{"formula": "monoclinic Zr2N2O", "sg": "No. 11", "case": "started as P-1", "xc": "PBE", "shortest distance from Zr to another atom [Å]": 2.020}
{"formula": "monoclinic ZrO2", "sg": "P21/c", "xc": "PBEsol", "shortest distance from Zr to another atom [Å]": 2.052}